Zr10SiAsSb6 (P-31m, No. 162) | LDA | calculated energy band gap 0.00 eV
CoNiCu2 (Cm, No. 8), Pt_Ni center (next to 4 Co, 6 Cu and 2 Ni), dopant: Pt, 16.7% | AM05 | average DOS within approximately ±0.4 eV of the Fermi level 1.026 states/eV per atom | spin polarization P close to the Fermi level -62.13 % | M_tot per cell 12.26 μ_B | maximum local spin moment 1.704 μ_B
K2PdBr3Cl (Amm2, No. 38) | PBEsol | ρ 3.427 g/cm³ | mean distance to the closest neighbouring atom 2.619 Å | length of lattice vector a 4.243 Å | b-axis lattice constant 10.01 Å | unit cell dimension c 10.49 Å | average distance between each Br atom and its closest neighbour 2.427 Å
CaCd2P2 (P-3m1, No. 164), Sn_P center, 1-in-12 replacement | PBEsol | substitution energy E_sub 1.65 eV